First-principles data

At the GW (G₀W₀@HSE06) level, orthorhombic strontium titanium oxide (SrTiO3) (No. 74) shows a median optical excitation energy of 8.140 eV.

At the TPSS level, tetragonal Al2SbP (No. 122) shows a median optical excitation energy of 4.162 eV.

According to DFT (LDA), tetragonal germanium (Ge) (No. 96) has a median optical excitation energy of 2.037 eV.

At the DFT-PBEsol level, monoclinic In2TaNbO8 (No. 3) shows a median optical excitation energy of 6.878 eV.

At the HSE06+BSE level, alpha-tellurium(IV) oxide (+1% equibiaxial strain in (001)) shows a median optical excitation energy of 5.718 eV.

At the HSE06+BSE level, rhombohedral KInC2O6 (No. 148) shows a median optical excitation energy of 10.27 eV.

According to G0W0+BSE, rhombohedral double perovskite Ba2BiTaO6 has a median optical excitation energy of 6.106 eV.

At the TPSS level, orthorhombic BaSr3O8 (No. 25) shows a median optical excitation energy of 9.325 eV.

According to AK13, trigonal CuSc2AlO5 (No. 156) has a median optical excitation energy of 7.516 eV.

At the r²SCAN+D4 level, tetragonal Ba5Bi2OSe (No. 123) shows a median optical excitation energy of 3.669 eV.

At the TASK level, orthorhombic CaHfSe3 (No. 38) shows a median optical excitation energy of 4.517 eV.

According to DFT-PBEsol, tetragonal Ga2Al2NAs3 (No. 115) (+1.5% equibiaxial strain in (001)) has a median optical excitation energy of 4.099 eV, a strain energy of 3.382 meV/atom and a direction-averaged in-plane stress σip (positive for tension) of 1.845 GPa.

According to TASK, orthorhombic Sr4TaSbN2O6 (No. 38) has a median optical excitation energy of 9.744 eV.

At the TPSS level, orthorhombic Mg3SSe2 (No. 71) shows a median optical excitation energy of 6.029 eV.

According to hybrid DFT (HSE06), rhombohedral AuRhO2 (No. 166) ([1-100], [0001] shear strain component = +3.6%) has a median optical excitation energy of 5.434 eV, a strain energy of 1.799 meV/atom and a shear stress of 1.270 GPa.

At the HLE17 level, orthorhombic BNH5Br (No. 36) (in the unit cell of BNH5Cl) shows a median optical excitation energy of 11.06 eV.

At the DFT (r2SCAN) level, trigonal MgZn7S7Se (No. 156) shows a median optical excitation energy of 6.790 eV.

At the G0W0+BSE level, orthorhombic Pb3MgS4 (No. 65) shows a median optical excitation energy of 3.572 eV.

At the DFT (LDA) level, LiNbO3-type zinc metagermanate (No. 161) (-2.4% equibiaxial strain in (11-20)) shows a median optical excitation energy of 9.528 eV, a strain energy of 14.76 meV/atom and a direction-averaged in-plane stress σip (positive for tension) of -10.48 GPa.

According to DFT-PBEsol, monoclinic Li8WSe3O16 (No. 3) has a median optical excitation energy of 8.694 eV.

According to r²SCAN+rVV10, monoclinic AuZnI3 (No. 12) (in the unit cell of InZnI3) (remark: doubtful: a control may not isolate what it is meant to, or may not be quite as described) has a median optical excitation energy of 6.255 eV.

According to DFT-PBEsol, ZnO2 (Pa-3) (+1% uniaxial strain along [110]) has a median optical excitation energy of 9.139 eV, a strain energy of 0.484 meV/atom and a uniaxial tensile stress (negative in compression) of 1.773 GPa.

At the DFT-PBEsol level, orthorhombic lead niobate (PbNb2O6) (No. 51) (in the unit cell of BaNb2O6) shows a median optical excitation energy of 5.195 eV.

According to DFT (r2SCAN), tetragonal Hf2ZrSiO8 (No. 111) has a median optical excitation energy of 9.738 eV.

According to DFT (r2SCAN), high-pressure clinoenstatite (MgSiO3) (C2/c) has a median optical excitation energy of 13.69 eV.

According to DFT (r2SCAN), trigonal RbLiGeF6 (No. 149) (+3% biaxial strain parallel to (11-20), zero out-of-plane strain) has a median optical excitation energy of 16.67 eV, a strain energy of 3.848 meV/atom and a direction-averaged in-plane stress σip (positive for tension) of 1.875 GPa.

At the DFT (r2SCAN) level, tetragonal strontium aluminum tantalate (Sr2AlTaO6) (No. 123) (P4/mmm ordering, 67% unlike pairs) shows a median optical excitation energy of 9.389 eV and a relative energy E_rel (reference: Fm-3m ordering) of 50.28 meV/atom.

At the r²SCAN+rVV10 level, Sn3HfS3Se5 (P3m1) shows a median optical excitation energy of 4.905 eV.

According to rev-vdW-DF2, orthorhombic elemental selenium (Se) (No. 63) has a median optical excitation energy of 2.319 eV.

According to HLE16, face-centered cubic Rn has a median optical excitation energy of 11.32 eV.

According to revTPSS, Cs5AuO2Te (P4/mmm) (+1.5% uniaxial strain along [001]) has a median optical excitation energy of 5.708 eV.

At the DFT-PBEsol level, monoclinic calcium magnesium tungstate (Ca2MgWO6) (No. 14) shows a median optical excitation energy of 7.711 eV.